Calculated properties

rev-vdW-DF2 run on Sr3GeO (#221), at the lattice parameters of Ca3GeO (remark: without LO-TO splitting) finished: ω_max(Γ) = 421 1/cm
LDA+SOC run on IrRhCdIn (F-43m) (remark: without LO-TO splitting) finished: ω_max(Γ) = 193 1/cm
GGA-PBEsol run on AlInSbBi (#25), -0.8% (010) biaxial strain (remark: without LO-TO splitting) finished: ω_max(Γ) = 293 1/cm
EAM (force field) run on AuAl (P-6m2) (remark: without LO-TO splitting) finished: ω_max(Γ) = 227 1/cm